Simulation summary

formula	symmetry	case	functional	remark	result
TiHfGe2O8	I-4	lattice fixed to that of HfZrGe2O8	DFT (r2SCAN)	-	calculated band gap 2.9 eV
GeAsSe	Pnna	+0.75% uniaxial strain along [010]	N12	-	calculated band gap 1.5 eV
ZnMo3	Pm-3n	-	DFT (r2SCAN)	-	density 9.804 g/cm³; mean distance to the nearest neighbour 2.537 Å; lattice constant a 4.928 Å; mean distance from the Zn site to its 12 nearest neighbours 2.755 Å
B2GaAl2N5	I-4m2	-	DFT (PBEsol)	-	mean electron effective mass 0.52 electron masses
BiFe2NaO6	R3	-	DFT-LDA	-	density of states within about 0.4 eV of the Fermi level 0.321 states/eV per atom; spin polarisation near the Fermi level -11.55 %; largest spin moment on one atom 3.318 μB
TaHf2Se4Te2	P3m1	-	rVV10	-	lowest optical phonon at the zone centre (negative if imaginary) 17.96 cm⁻¹
Sc2SrO4	Pnma	-	DFT (PBEsol)	without LO-TO splitting	highest zone-center phonon frequency 631 cm⁻¹
AuK4ICl2	P2/m	-	rev-vdW-DF2	doubtful	mean electron effective mass 0.57 electron masses